{"formula": "monoclinic Cu5Zn2Ge", "sg": "Pm, #6", "case": "(201) surface", "xc": "r²SCAN", "surface energy [J/m²]": 1.0}
{"formula": "tetragonal ordered CuIn0.5Ga0.5Te2", "sg": "I-4, #82", "xc": "r²SCAN", "lattice thermal conductivity in its best direction at 300 K by the Boltzmann equation in r2SCAN [W/(m K)]": 7.97}
{"formula": "hexagonal TmPdZn", "sg": "P-62m, #189", "case": "(11-20) surface", "xc": "r²SCAN", "surface energy [J/m²]": 1.3}
{"formula": "rhombohedral W3Mn20C6", "sg": "R-3m, #166", "xc": "r²SCAN", "volume [Å³ per atom]": 11}